At the r²SCAN+rVV10 level, the reaction In-O + NH3 → In-NH2 + H-O of one molecule with one In-O bond in InGaZnO4 in the amorphous state (at one 2.27 Å bond picked for a low product, with the attacked In bonded to 5 O, and the leaving O to 1 Ga, 2 Zn and 1 In at angles of 90°, 95° and 118° to the bond) (remark: a learned potential made the glass) shows a theoretical zone-center band gap of the bare supercell before adding the molecule of 1.43 eV and a theoretical Γ-point electronic gap of the cell in the initial state (molecule in place, not yet reacted) of 1.47 eV. According to PBE0-D3(BJ) on r²SCAN+rVV10 geometries, the reaction Si-C + HCl → Si-Cl + H-C of one molecule with one Si-C bond in hydrogenated a-SiCN containing 21 atom % H (Si46N32C26H28 supercell) (at one 1.96 Å bond picked for a low transition state and as typical, with the attacked Si bonded to 2 N and 2 C, and the leaving C to 1 H and 3 Si at angles of 106°, 114° and 120° to the bond) (remark: the glass is a bond-switching model; this glass's gap and easiest reactions may be those of defects) has a theoretical zone-center band gap of the bare supercell before adding the molecule of 3.19 eV, a theoretical Γ-point electronic gap of the cell in the initial state (molecule in place, not yet reacted) of 3.17 eV, a theoretical transition-state band gap at Γ of 3.18 eV and a theoretical Eg (supercell, Γ, product state) of 3.13 eV.